First-principles data

GdCuO2 (R-3m)
functional: r²SCAN+U
free path beyond which half of the heat is carried at 300 K by the Boltzmann equation in r2SCAN+U: 161.0 nm
share of the heat-carrying phonons' scattering that is by four-phonon collisions at 300 K by the Boltzmann equation in r2SCAN+U: 14.0 %

monoclinic Cr2O5P (C2/c)
functional: r²SCAN+U
free path beyond which half of the heat is carried at 300 K by the Boltzmann equation in r2SCAN+U: 19.7 nm
share of the heat-carrying phonons' scattering that is by four-phonon collisions at 300 K by the Boltzmann equation in r2SCAN+U: 22.7 %
share of the lattice thermal conductivity in r2SCAN+U at 300 K that is left in grains of 50 nm: 63.5 %

monoclinic V2CrKO7 (P2/c)
functional: r²SCAN+U
free path beyond which half of the heat is carried at 300 K by the Boltzmann equation in r2SCAN+U: 17.8 nm
share of the heat-carrying phonons' scattering that is by four-phonon collisions at 300 K by the Boltzmann equation in r2SCAN+U: 12.9 %

hexagonal Ti3Mg2O8 (P6_3mc)
functional: r²SCAN+U
free path beyond which half of the heat is carried at 300 K by the Boltzmann equation in r2SCAN+U: 14.5 nm
mean lattice thermal conductivity with one isotope of each element at 300 K by the Boltzmann equation in r2SCAN+U: 5.04 W/(m K)
share of the heat-carrying phonons' scattering that is by four-phonon collisions at 300 K by the Boltzmann equation in r2SCAN+U: 10.2 %
rise in the lattice thermal conductivity in r2SCAN+U at 300 K with one isotope of each element: 0.8 %